DFT results

| Crystal | Symmetry | System | Theory | Remark | Result |
|---|---|---|---|---|---|
| hafnium zirconate | Pc | La(Zr)–Vac(O) complex, ordered alloy, lowest-energy configuration for each charge state | HSE06 hybrid DFT | not checked against measurements | lowest principal value of the elastic dipole (positive if it expands the crystal) (charge -1, Fermi level at the valence band top) 8.2 eV; middle principal value of the elastic dipole (positive if it expands the crystal) (charge -1, Fermi level at the valence band top) 14.0 eV; highest principal value of the elastic dipole (positive if it expands the crystal) (charge -1, Fermi level at the valence band top) 16.5 eV |
| monoclinic hafnium(IV) oxide | P2_1/c | C(O)–S(O) complex, lowest-energy configuration for each charge state | DD-r2SCAN | not checked against measurements | lowest principal value of the elastic dipole (positive if it expands the crystal) (charge -2, Fermi level at the valence band top) 8.4 eV; middle principal value of the elastic dipole (positive if it expands the crystal) (charge -2, Fermi level at the valence band top) 20.1 eV; highest principal value of the elastic dipole (positive if it expands the crystal) (charge -2, Fermi level at the valence band top) 31.8 eV |
| rhombohedral lanthanum aluminium oxide | - | Ca(La)–Hf(Al) complex, lowest-energy configuration for each charge state | DD-r2SCAN | rough, as the host's stress is far from linear; the supercell may bias an open shell's anisotropy; not checked against measurements | lowest principal value of the elastic dipole (positive if it expands the crystal) (charge +1, Fermi level at the valence band top) 14.9 eV; middle principal value of the elastic dipole (positive if it expands the crystal) (charge +1, Fermi level at the valence band top) 18.0 eV; highest principal value of the elastic dipole (positive if it expands the crystal) (charge +1, Fermi level at the valence band top) 22.2 eV |
| C | Fd-3m | Pd on C's site, in its lowest form at each charge | HSE06 hybrid DFT | the spin is unsure | lowest principal value of the elastic dipole (positive if it expands the crystal) (charge 0) 26.8 eV; middle principal value of the elastic dipole (positive if it expands the crystal) (charge 0) 42.1 eV; highest principal value of the elastic dipole (positive if it expands the crystal) (charge 0) 42.1 eV |